Computed values

Ge interstitial at the interstitial-type Frank partial dislocation in Si (silicon) (space group Fd-3m) (Burgers vector 1/3⟨111⟩, line along ⟨110⟩, fault plane (111), core structure: 5/7 ring, with every atom fourfold, one defect per 15.4 Å of line) was studied in DFT-r2SCAN (remark: this method missed its lab check; the core shifts or is rebuilt, so it depends on the defects' spacing), where its defect–dislocation binding energy at EF = EV + 0.16 eV, positive for attraction equals 2.53 eV and its defect–dislocation binding energy at EF = EV + 0.42 eV, positive for attraction equals 3.04 eV. N_i at the Si core of the vacancy-type Frank partial in SiC (silicon carbide) (space group P63mc) (4H polytype, Burgers vector 1/4[0001], line along ⟨11-20⟩, fault plane (0001), lowest core structure found, one defect per 12.3 Å of line) was studied in DFT-r2SCAN (remark: this method missed its lab check in Si; the clean core has a lower form, which was corrected for), where its binding energy to the dislocation in charge state 0 (positive = attractive) equals 5.22 eV, its binding energy to the dislocation in charge state +1 (positive = attractive) equals 5.64 eV and its binding energy to the dislocation in charge state -1 (positive = attractive) equals 5.31 eV. The Ga vacancy sitting at the Ga core of the perfect 60° dislocation in GaAs (gallium(III) arsenide) (space group F-43m) (Burgers vector 1/2⟨110⟩, line along ⟨110⟩, glide plane (111), core structure: glide set, with a 5/7 ring and a single period, one defect per 16.0 Å of line) was studied in HSE06 on r2SCAN geometries (remark: the same calculation in r2SCAN missed its lab check in Si; includes the potential of a charged line, which depends on the cell), where its Eb to the dislocation (Eb > 0 attractive), EF at midgap, q_core = -1, q_bulk = -2 equals 2.53 eV, its binding energy to the dislocation in charge state -1 (positive = attractive) equals 2.81 eV and its binding energy to the dislocation in charge state -3 (positive = attractive) equals 1.61 eV.